First-principles data

Sc3Ir3Ge2Si (P31m), Cu-on-Ir substitution (Cu_Ir), 1/9 substitution / HSE03+SOC / electronic DOS in a window of about ±0.4 eV centered on the Fermi energy 0.299 states/eV per atom
RuAl2 (Fddd), Y-on-Ru substitution (Y_Ru), 1/8 substitution / PBEsol+DMFT / largest long-lived d-shell local moment in the paramagnetic state 0.086 Bohr magnetons / max. d-shell μ_inst 1.436 Bohr magnetons
PdZn3(100) slab (I4/mmm), 5.5 Å thin film / r2SCAN+SOC / electronic DOS in a window of about ±0.2 eV centered on the Fermi energy 0.342 states/eV per atom
LaAu6 (C2/c) / GGA-PBEsol / bulk modulus 134 GPa
SnGe11 (Pmm2) / r2SCAN meta-GGA / a-axis lattice constant 4.064 Å / lattice parameter b 12.21 Å / c-axis lattice parameter 5.749 Å
Hf2AlB6, (10-10) film, about 9 Å thick ({11-20} on the underlying hexagonal axes), with Ti for the outermost Hf / HSE06 hybrid DFT / WF 4.68 eV
CoPdNi2Si4 (Pm) / GGA-PBEsol / electronic DOS in a window of about ±0.4 eV centered on the Fermi energy 0.288 states/eV per atom
Ca5Zn2Al (Fmmm), Hg-on-Zn substitution (Hg_Zn), 1/8 substitution / DFT-LDA / electronic DOS in a window of about ±0.4 eV centered on the Fermi energy 0.869 states/eV per atom